First-principles data

* NiAs-type AlAs, point defect Ni_Al, sublattice concentration 1/18: DFT-HSE06 density of states within about 0.4 eV of the Fermi energy 0.177 states/eV per atom
* BaRhGe3 (I4mm), (100) surface, 11.3 Å film: DFT-HSE06 theoretical energy band gap 0.00 eV
* stannite Cu<sub>2</sub>CdSiTe<sub>4</sub>, B dopant on a Cu site, 1/8 substitution: DFT-PBEsol substitutional energy 3.46 eV
* KIBr (C2/m, monoclinic): DFT-HSE06 (remark: doubtful: it includes the strain energy of another functional's geometry) alloy formation enthalpy from the C2/m parent compounds KBr₂ and KI₂ -45.80 meV/atom
* AlNiRh₂(110) (Fm3̄m, cubic), d_slab = 4.2 Å: PBEsol+DMFT max. long-lived d moment (PM state) 0.524 μB, highest instantaneous on-site magnetic moment of the d electrons 1.183 μB, quasiparticle mass enhancement 1.838
* vacancy-ordered double perovskite Cs₂TeCl₆(111), d_slab = 6.0 Å: DFT (LDA) (remark: doubtful: it includes the strain energy of another functional's geometry) E_surf 0.11 J/m²
* MoNb₂Ti(110) (Fm3̄m, cubic), d_slab = 11.3 Å: HISS WF 4.58 eV
* Ti2Co2Al (P4/mbm): DFT-PBEsol density of states within about 0.2 eV of the Fermi energy 0.826 states/eV per atom
* Ag₈As (I4/mmm, tetragonal): DFT-r2SCAN volume 17.5 A^3/atom
* Sn₂Ge₂S₃Se₅ (Pm, monoclinic): r2SCAN+D3(BJ) formation energy from the elements -0.35 eV atom⁻¹
* ZnCdO₂ (P4̄m2, tetragonal): DFT (LDA) theoretical occupied-unoccupied gap 0.000 eV
* SnPb₂SeTe₂(112̄0) (P3m1, trigonal), d_slab = 11.1 Å: HISS+SOC (remark: doubtful: it includes the strain energy of another functional's geometry) E_surf 0.23 J/m²
* V₂ScB₆ (P6/mmm, hexagonal): r2SCAN+D3(BJ)-ATM density of states within about 0.2 eV of the Fermi energy 0.293 states/eV per atom
* CrB₂(112̄0) (R3̄m, rhombohedral), d_slab = 4.3 Å: DFT-PBEsol E_surf 3.66 J/m²
* Rb2PbSnGeSe4 (Cm): DFT (LDA) (remark: doubtful: it includes the strain energy of another functional's geometry) formation energy from the elements -0.74 eV atom⁻¹
* SnGaBa₂As(100) (P2₁/m, monoclinic), d_slab = 15.0 Å: DFT-HSE06 theoretical energy band gap 0.27 eV
* Al₂InC (C2/m, monoclinic): DFT-HSE06 density of states within about 0.4 eV of the Fermi energy 0.110 states/eV per atom
* NiCu₂O₃(010) (Pmmn, orthorhombic), d_slab = 4.7 Å: DFT-HSE06 (remark: not the ground state; doubtful) WF 4.55 eV
* Fe3Pt2Ni (P4/mmm), (110) surface, 11.2 Å film: DFT-HSE06 theoretical energy band gap 0.00 eV
* RaI2Br2 (P1): DFT-r2SCAN (remark: doubtful) reciprocal of the direction-averaged inverse hole effective mass 2.540 m_0
* NiBaF₆(112̄0) (R3̄m, rhombohedral), d_slab = 11.0 Å: DFT-PBEsol E_vac − E_CBM 7.24 eV
* scheelite-type ZrGeO₄, point defect Te_Ge, sublattice concentration 1/4: DFT-PBEsol theoretical maximum gap around the Fermi energy 2.413 eV, theoretical occupied-unoccupied gap 2.413 eV
* NaGeBiTe₃(112̄0) (P3m1, trigonal), d_slab = 4.3 Å: DFT-HSE06 average nearest-neighbor distance 2.830 angstrom, film thickness t from the outermost nuclear positions 2.361 angstrom, shortest nearest-neighbor distance 2.704 angstrom
* ReW₃Se₇Te (Pm, monoclinic): r2SCAN+D3(BJ) density of states within about 0.4 eV of the Fermi energy 0.211 states/eV per atom